compound	case	functional	remark	E° vs SHE [V]
aqueous half-reaction [Cu(CN)(H2O)4]⁺ + e⁻ ⇌ [Cu(CN)(H2O)3] + H2O	ligand, in any protonation state: cyanide	PBE0-D3(BJ)/SMD//B3LYP-D4 with 12 explicit outer waters	the method's mean absolute error on like measurements is 0.19 V	0.44